First-principles data

We ran ωB97X-V on the transition state of the gas-phase reaction Mo(MeCp)(CO)2(NO) + Si(NH2)4 → Mo(NHSi(NH2)3)(CO)2(NO) + MeCpH (singlet path; second reactant: a molecular model of an amino group; surface modeled: silicon nitride; MeCpH: 1-methylcyclopentadiene) (remark: another of the model's groups binds in the highest saddle, which may lie too low) and found that its imaginary frequency magnitude is 1334 cm-1, its bond length d_Mo–N of the additional bond between the two reacting species is 2.33 Å, its Mayer bond order (MBO) of the additional Mo–N bond linking the reactants is 0.39 and its overall charge on the first reactant's atoms by Hirshfeld (stockholder) partitioning is -0.11 e.

When the transition state of the gas-phase abstraction Hf(N(CH3)2)4 + CH3 → Hf(CH3NCH2)(N(CH3)2)3 + CH4 (doublet path) is calculated with ωB97X-D3(BJ), the imaginary frequency magnitude is 1462 cm-1, the overall charge on the first reactant's atoms by Hirshfeld (stockholder) partitioning is 0.05 e and the Nα − Nβ on the first reactant fragment is 0.45.

We ran ωB97X-D3(BJ) on the transition state of the gas-phase reaction Hf(CH3CH(CH3)O)4 + SiH3NHSiH3 → Hf(CH3CH(CH3)O)3(N(SiH3)2) + CH3CH(CH3)OH (singlet path; second reactant: a molecular model of an imide bridge; surface modeled: silicon nitride) and found that its imaginary frequency magnitude is 910 cm-1 and its overall charge on the first reactant's atoms by Hirshfeld (stockholder) partitioning is 0.17 e.

When the transition state of the gas-phase ligand exchange WHF5 + SiH4 → WH2F4 + SiH3F (singlet path) is calculated with ωB97X-D3(BJ), the imaginary frequency magnitude is 200 cm-1, the bond length d_W–Si of the additional bond between the two reacting species is 2.96 Å, the Mayer bond order (MBO) of the additional W–Si bond linking the reactants is 0.22 and the overall charge on the first reactant's atoms by Hirshfeld (stockholder) partitioning is -0.10 e.

We ran ωB97X-D3(BJ) on the saddle point for the gas-phase OsO₄ + BCl₃ → OsO₃(BCl₂O)Cl addition (elementary reaction 1 of 2 in the spin-singlet route) and found that its imaginary frequency magnitude is 123 cm-1 and its overall charge on the first reactant's atoms by Hirshfeld (stockholder) partitioning is 0.25 e.

When the transition state of the gas-phase reaction Ru(cyclo[CHCHCHCHN])(EtCp) + SiF(OSiH3)3 → Ru(cyclo[CHCHCHCHN])F + Si(OSiH3)3(cyclo[C(CH2CH3)CHCHCHCH]) (singlet path; second reactant: a molecular model of a fluoride; surface modeled: silica) is calculated with ωB97X-D3(BJ), the imaginary frequency magnitude is 116 cm-1 and the overall charge on the first reactant's atoms by Hirshfeld (stockholder) partitioning is 0.48 e.

When the TS of the protolysis RuF₅(g) + HI(g) → RuF₄I(g) + HF(g) (quartet state) is calculated with ωB97X-D3(BJ), the imaginary frequency magnitude is 887 cm-1, the overall charge on the first reactant's atoms by Hirshfeld (stockholder) partitioning is -0.22 e and the Nα − Nβ on the first reactant fragment is 3.00.

We ran ωB97X-D3(BJ) on the transition state of the gas-phase addition Nb((CH3)3CN)(N(CH3)2)3 + N2H4 → Nb((CH3)3CNH)(N(CH3)2)3(NH2NH) (singlet reaction channel) and found that its imaginary frequency magnitude is 1538 cm-1, its bond length d_Nb–H of the additional bond between the two reacting species is 2.13 Å, its Mayer bond order (MBO) of the additional Nb–H bond linking the reactants is 0.17 and its overall charge on the first reactant's atoms by Hirshfeld (stockholder) partitioning is 0.16 e.

When the gas-phase Pt(CH₃)₂(CO)₂ + Si₂H₆ → Pt(SiH₃)₂(CH₃)₂(CO)₂ oxidative addition transition state (singlet reaction channel) is calculated with ωB97X-D3(BJ), the imaginary frequency magnitude is 215 cm-1 and the overall charge on the first reactant's atoms by Hirshfeld (stockholder) partitioning is 0.14 e.

We ran ωB97X-D3(BJ) on the transition state of the gas-phase ligand exchange RuCl4 + SiH2Cl2 → RuHCl3 + SiHCl3 (singlet path) and found that its imaginary frequency magnitude is 126 cm-1, its bond length d_Ru–Si of the additional bond between the two reacting species is 3.02 Å, its Mayer bond order (MBO) of the additional Ru–Si bond linking the reactants is 0.16 and its overall charge on the first reactant's atoms by Hirshfeld (stockholder) partitioning is -0.03 e.

We ran ωB97X-D3(BJ) on the gas-phase Ir(CH₂CHCH₂)(CO)₂ + CH₃CH₂I → Ir(CH₂CHCH₂)(C₂H₅)I(CO)₂ oxidative addition transition state (singlet reaction channel) and found that its imaginary frequency magnitude is 495 cm-1 and its overall charge on the first reactant's atoms by Hirshfeld (stockholder) partitioning is -0.04 e.

We ran ωB97X-D3(BJ) on the transition state for gas-phase ligand exchange between TiBr₄ and In(CH₃)₃ to give Ti(CH₃)Br₃ and In(CH₃)₂Br (singlet reaction channel) and found that its imaginary frequency magnitude is 79 cm-1 and its overall charge on the first reactant's atoms by Hirshfeld (stockholder) partitioning is 0.11 e.

When the transition structure for forming W(CH₂)(CH₃)₅ and NH₃ from W(CH₃)₆ and NH₂ by gas-phase abstraction (on the doublet potential energy surface) is calculated with ωB97X-D3(BJ), the imaginary frequency magnitude is 1692 cm-1, the overall charge on the first reactant's atoms by Hirshfeld (stockholder) partitioning is 0.05 e and the Nα − Nβ on the first reactant fragment is 0.45.

When the transition state of the gas-phase protolysis In(CH3)3 + CH3CH2OH → In(CH3CH2O)(CH3)2 + CH4 (singlet path) is calculated with ωB97X-D3(BJ), the imaginary frequency magnitude is 1348 cm-1 and the overall charge on the first reactant's atoms by Hirshfeld (stockholder) partitioning is 0.09 e.

When the transition state of the gas-phase oxidative addition Mo(C6H6)(CO)2 + HCl → MoH(C6H6)Cl(CO)2 (singlet path) is calculated with ωB97X-D3(BJ), the imaginary frequency magnitude is 394 cm-1 and the overall charge on the first reactant's atoms by Hirshfeld (stockholder) partitioning is 0.09 e.

We ran ωB97X-D3(BJ) on the transition state for gas-phase ligand exchange between Pt(CH₃)F₅ and Al(CH₃)₃ to give Pt(CH₃)₂F₄ and Al(CH₃)₂F (along the triplet reaction coordinate) and found that its imaginary frequency magnitude is 71 cm-1, its overall charge on the first reactant's atoms by Hirshfeld (stockholder) partitioning is -0.32 e and its Nα − Nβ on the first reactant fragment is 1.03.